Within PBEsol, the band of the antisymmetric C-H stretch of CH3 bonded to C (the higher in wavenumber of 2 such; 4 modes per cell) at the reacting site after the step Si-H* + Ir(acac)3 → Si-Ir(acac)2* + Hacac on dimerized Si(100) slab (2×1 reconstruction, one terminal H per dimer atom) (computational cell 1.2 nm² in area) (remark: the product may have lower forms) is found to have an average bond length for the stretching mode of 1.100 Å.
Within rev-vdW-DF2, the band of the antisymmetric Si-O stretch of O bonded to Ru and two Si (one mode per cell) at the reacting site after the step O-Ru(C5H5)* + H2O → O-Ru(OH)* + CpH (earlier: RuCp2 binds at O-H and loses Cp as CpH) on α-cristobalite SiO2(101) with 4.9 single silanols per nm² (1.6 nm² cell) (remark: the product may have lower forms) is found to have an average bond length for the stretching mode of 1.667 Å.
Within PBEsol, the band of the Hf-F stretch of F bonded to three Hf (mixed with the skeletal bend at Hf bonded to four F and three O; skeletal bend at Hf bonded to five F and three O; 3 modes per cell) on fluorinated monoclinic HfO2(-111), with 18.3 F per nm² (computational cell 1.3 nm² in area) is found to have an average bond length for the stretching mode of 2.217 Å.
The band of the N-H stretch of weakly hydrogen-bonded NH2 bonded to Hf and Si (the lower in wavenumber of 2 such; one mode per cell) at the reacting site after the step N-H* + HfI4 → N-HfI3* + HI on β-Si3N4(0001) (NH2: 6.0 nm⁻², NH: 6.0 nm⁻²) (computational cell 1.5 nm² in area) was studied in rev-vdW-DF2 (remark: the product may have lower forms), where its average bond length for the stretching mode equals 1.038 Å.